Simulation summary

| crystal | system | functional | remark | result |
|---|---|---|---|---|
| amorphous Ga<sub>2</sub>O<sub>3</sub> | O atom (bonded to 3 Ga; 3.57 Å from the defect) at an O vacancy (charge +2; the missing O was bonded to 3 Ga; nearest metals Ga at 2.3 Å, Ga at 2.4 Å, Ga at 2.7 Å, Ga at 3.0 Å and Ga at 3.3 Å) | HSE06 on r2SCAN geometries | such values missed their lab check; a learned potential made the glass | ¹⁷O quadrupolar coupling constant C_Q 6.39 MHz |
| aqueous cleavage of the Si-O bond of Si(OH)2-O in the ring Si(OH)2O(SiH2O)3 (a cluster model of SiO2) by OH⁻ | extra explicit waters: 3, etchant: 1 M, mechanism: associative | PBE0-D3(BJ)/SMD//B3LYP-D4 | this method missed its lab check | Gibbs free energy barrier at 25 °C (largest rise from the reactants or any preceding minimum) 71.5 kJ/mol; log10(k<sub>Eyring</sub>/s⁻¹) per bond at 25 °C with 1 mol/L etchant 0.3 |